Calculated properties

Calculations on the lanthanum palladium platinum germanide La3PdPtGe4 (No. 8) with PET-MAD-S 1.6 (machine-learned potential) yield a formation enthalpy of -1.06 eV/atom.

With r²SCAN+rVV10, we obtain for ZrRuFeSn (P-43m) a formation enthalpy of -0.36 eV/atom.

Calculations on Ge3S2Se (No. 11) with r²SCAN+rVV10 yield a formation enthalpy of -0.26 eV/atom.

When CaHfO3 (Pnma) is measured, the formation enthalpy is -433 kcal/mol (298 K). With OFR2, we obtain for the calcium hafnium oxide CaHfO3 (No. 148) (remark: doubtful: it includes the strain energy of another functional's geometry) a formation enthalpy of -3.48 eV/atom.